DFT results

When Sc2Ti2Sn2O in I4/mmm is calculated with r2SCAN, the formation energy is -1.27 eV atom⁻¹.

We ran PBEsol on FeZn6 in Fm-3m and found that its unit cell dimension a is 7.332 Å.